Calculated properties

HSE06 run on Al2 As1 Sb1 [P-4m2], silicon incorporated on the antimony sublattice (Si_Sb), alloy with ordered site occupancies finished: nearest-neighbour distance d_NN of Si (neighbour: Al), charge 0 = 2.44 angstrom, off-center distance of the Si dopant, charge state 0 = 0.07 angstrom, nearest-neighbour distance d_NN of Si (neighbour: Al), charge -1 = 2.42 angstrom, off-center distance of the Si dopant, charge state -1 = 0.00 angstrom